{"compound": "pristine W(110) after an uptake of 4.7 H atoms nm⁻²", "system": "recoil ejection of WH from the surface, kick along the outward normal to the group WH as a whole with ligands that it shared with its neighbours, which has 10 W-W, 1 W-H and 2 H-W bonds to the surface and whose W lies 1.11 Å below the highest atom, 0.85 nm² cell at 0 K, one trajectory after a recoil of 11.4 eV", "method": "r2SCAN molecular dynamics", "θ_exit (from the surface normal, as the W comes clear) [deg]": 29, "kinetic energy of W parallel to the surface at the moment of escape [eV]": 0.15, "E_k(slab) when the W gets clear of the surface [eV]": 0.47, "maximum atomic displacement in the slab as the W atom clears the surface [Å]": 0.36}
{"compound": "reconstructed m-HfO2(001) with S_O substitutions at 0.9 nm⁻², introduced after reconstruction of the bare surface", "system": "recoil ejection of Hf from the surface, kick along the outward normal to the Hf atom, which has 5 Hf-O and 1 Hf-S bonds to the surface and lies 0.88 Å below the highest atom, 1.06 nm² cell at 0 K, one trajectory after a recoil of 15.38 eV", "method": "r2SCAN molecular dynamics", "remark": "may be off, as the trajectory didn't conserve energy well", "polar angle of the HfO2 flight direction upon escape from the surface [deg]": 9, "translational kinetic energy of HfO2 parallel to the surface at the moment of escape [eV]": 0.03, "ro-vibrational KE of HfO2 upon detachment from the surface [eV]": 0.88, "slab KE as the HfO2 fragment clears the surface [eV]": 1.53, "maximum substrate atom displacement at the moment of HfO2 escape [Å]": 1.84}